According to PBEsol, CsNdTi2O6 (space group No. 123) (remark: 4f levels left out) has a calculated least direct gap of 2.29 eV.
At the HSE06 level, Tl2Cd2O3 (space group No. 12) shows a calculated least direct gap of 1.87 eV.